Calculated properties

Al₂InO₆Sc in R3, rhombohedral | DFT-PBE | electron effective mass: 0.40 mₑ
Cs₂FeGaS₄ in C2, monoclinic, biaxial ε_∥ = +3%, (001) plane | WC (remark: doubtful) | electron effective mass: 3.85 mₑ
AlAs₆Ga₅ in Cm, monoclinic | vdW-DF-cx | electron effective mass: 0.04 mₑ
ordered Ga₀.₆₂₅Al₀.₃₇₅Se in P3m1, trigonal, biaxial ε_∥ = +1%, (0001) plane | PBE+D3(BJ) | electron effective mass: 0.48 mₑ